TiSi2 (P6222), C40 structure, in shear on (0001) along [-12-10], other stresses relaxed by r2SCAN meta-GGA → true shear stress (at 21% shear strain) 14.7 GPa, true shear stress (at 24.5% shear strain) 16.8 GPa
c-boron nitride, Mg incorporated on the B sublattice adjacent to Mg incorporated on the B sublattice (Mg_B–Mg_B), most stable configuration of each charge state by r2SCAN meta-GGA (remark: the pair may not be bound; not checked against measurements) → lowest principal value of the elastic dipole (positive if it expands the crystal) (charge -2, Fermi level at the valence band top) 44.0 eV, middle principal value of the elastic dipole (positive if it expands the crystal) (charge -2, Fermi level at the valence band top) 54.2 eV, highest principal value of the elastic dipole (positive if it expands the crystal) (charge -2, Fermi level at the valence band top) 55.9 eV
monoclinic HfO2 (P21/c), Mg on Hf's site next to interstitial Cu, charge +2, spin 1/2, about C1 symmetry, nucleus: O with 3 Hf at 2.03 to 2.19 Å, 2.72 Å from the atom with the most spin by HSE06 hybrid DFT → net p spin on the atom (in its PAW sphere) 0.045 electrons
beta-Ga2O3 (C2/m), Sn on Ga's site next to Zn on Ga's site, charge +1, spin 1/2, on the Ga site with 4 O at a mean 1.84 Å and the Ga site with 6 O at a mean 2.00 Å, about Cs symmetry, nucleus: Ga with 6 O at 1.92 to 2.08 Å, 2.05 Å from the atom with the most spin, mean of 2 alike by r2SCAN on HSE06 geometries (remark: the isotropic part lacks core polarization; in a test radical the isotropic part was over 25% off the all-electron value) → isotropic ⁶⁹Ga hyperfine coupling a -49.9 MHz, axial ⁶⁹Ga hyperfine coupling b (A∥ = a + 2b) -0.91 MHz
α-quartz GeO2 (P3121), F on O's site next to Y on Ge's site, charge -1, spin 1/2, about C1 symmetry, nucleus: Ge with 3 O at 1.77 to 1.79 Å, with the most spin by DD-PBE0 on HSE06 geometries (remark: this charge is never the stable one) → quadrupole coupling eQVzz/h of ⁷³Ge 24.3 MHz, net spin on the atom (in its Voronoi cell) 0.484 electrons
glassy Ta₂O₅, reaction Ta-O + HBr → Ta-Br + H-O of one molecule with one Ta-O bond, with the unreacted molecule near a typical 1.93 Å bond between the Ta to be attacked (5 O neighbors) and the leaving O (2 Ta neighbors, bond angle 135°) by r2SCAN+rVV10 (remark: a learned potential made the glass; other bonds change too) → distance from the attacked Ta to the leaving O 1.92 Å, distance from the attacked Ta to the molecule's Br 2.92 Å, distance from the molecule's Br to the transferred H 1.43 Å, distance from the leaving O to the transferred H 2.13 Å
pentamolybdenum trisilicide (I4/mcm), structure type W₅Si₃, shear plane (110), shear direction [001], other σij = 0 by RPBE → true shear stress (at 1.4% shear strain) 1.44 GPa, true shear stress (at 3.5% shear strain) 3.57 GPa, true shear stress (at 7% shear strain) 6.95 GPa, true shear stress (at 10.5% shear strain) 9.95 GPa, true shear stress (at 14% shear strain) 12.5 GPa, true shear stress (at 17.5% shear strain) 14.4 GPa
amorphous In-Ga-Zn-O (In:Ga:Zn = 3:1:1), Ga atom (bonded to 4 O; 2.70 Å from the defect) at interstitial H (charge -1; as a hydroxyl; nearest metals Zn at 2.5 Å, Ga at 2.7 Å, In at 2.7 Å, Zn at 2.7 Å and In at 2.9 Å) by LAK on r2SCAN geometries (remark: such values missed their lab check; a learned potential made the glass; it may ionize in a larger cell; metals trap two of the electrons, and in HSE06 such forms are almost never as stable as charge +1; the sign means little, as η is near 1) → quadrupole coupling C_Q of ⁷¹Ga -11.4 MHz
reaction CoCp(CO)2* → Co(CO)2* + (Cp)* on Si-terminated CoSi2(111) precovered with 8.1 Cl per nm², supercell area of 1.49 nm² by optB88-vdW//rev-vdW-DF2 (remark: the same calculation in rev-vdW-DF2 missed its lab check on clean surfaces' barriers; the surface itself rearranges; a lower path may have been missed; only an estimate, as no saddle converged; DFT didn't follow the whole path) → activation barrier from the adsorbed reactant 2.14 eV, energy of the transition state relative to the gas-phase reactant 1.50 eV
hexagonal lanthanum oxide (P3̄m1), O self-interstitial adjacent to an O self-interstitial (Oᵢ–Oᵢ), charge -2, at a 6-fold site of O, C1 symmetry, local vibrational mode: the 2nd highest of 6, mostly of atoms other than the defect's O and O by r2SCAN meta-GGA (remark: its lab check passed, but had no case like this) → harmonic wavenumber 586 cm-1, harmonic wavenumber (70-site cell, one k-point) 596 cm-1, harmonic wavenumber (¹⁸O in place of ¹⁶O at both of the defect's O) 586 cm-1
vanadium aluminum carbide (P6₃/mmc), Mₙ₊₁AXₙ structure, (0001) plane sheared along [21̄1̄0], remaining stresses relaxed to zero by r2SCAN meta-GGA → volume change (at 1.4% shear strain) 0.0 %, volume change (at 3.5% shear strain) 0.1 %, volume change (at 7% shear strain) 0.4 %, volume change (at 10.5% shear strain) 0.9 %, volume change (at 12.2% shear strain) 1.2 %, volume change (at 14% shear strain) 1.6 %
near-interface Ga vacancy in a pseudomorphic Al₀.₂₅Ga₀.₇₅N/GaN(0001) heterostructure, d = 3.5 Å into Al₀.₂₅Ga₀.₇₅N from interface 2, (0001̄) N-face of GaN abutting Al₀.₂₅Ga₀.₇₅N, NN: 4 N by HSE06 hybrid DFT (remark: one site in one model; the defect moves or rebonds away from this site; includes a wider rearrangement of the stack; this method missed its lab check) → vertical level above valence band of GaN (charge +4 to +3) 0.73 eV, relaxation energy after the vertical transition (charge +4 to +3) 0.73 eV, mass-weighted displacement ΔQ between the charge states (+4/+3) 2.0 amu^½ Å
thermal ALD of Mo on Mo(110) from MoH2(EtCp)2, then H2O, doses: 10 Pa for 2 s then 100 Pa for 10 s, with 5 s purges by a mean-field microkinetic model on RPBE//rev-vdW-DF2 (worse than guessing on published processes) (remark: this model missed its lab check; the precursor already loosens a ligand as it lands; the model has no sink for the precursor's carbon, so any that stays limits growth; saturation is unsure, as dense layers rebuild the surface; no growth of Mo, with solid Mo2C favoured; that may be false, as this functional puts deposition too far uphill) → net Mo growth per cycle (200 °C) 0.012 atoms/nm²
tantalum (Im3̄m), substitutional Cr solute on the Ta site at a coherent (112) twin boundary, laterally displaced from the ideal structure by PBEsol on r2SCAN geometries (remark: not checked against measurements; the reference site may not be converged; this method finds another magnetic state) → segregation energy (on the site nearest the fault plane, negative if bound) 0.089 eV
iodine adatom on CH₃-precovered ruthenium (0001) (5.9 × 10¹⁴ CH₃ per cm²), supercell area of 1.02 nm² by optB88-vdW//rev-vdW-DF2 (remark: the same calculation in rev-vdW-DF2 missed its lab check on clean surfaces) → adsorption energy (negative if bound) -3.52 eV, change in adsorption energy from the clean surface (positive if weaker) 0.09 eV
(2×1) Ge(100) with one fluorine atom chemisorbed on each atom of the surface dimers, etch step (*Ge)2(*GeF)GeF + MeOH(g) → (*Ge)2(*GeF)Ge(OCH3) + HF(g) (MeOH replacing F), cell area 1.28 nm² by HSE06-D3(BJ)//r2SCAN+rVV10 (remark: its k-points omit Γ, so the gap may be too wide) → lowest unoccupied level of the slab (after the step, with any gaseous product gone, relative to vacuum) -5.32 eV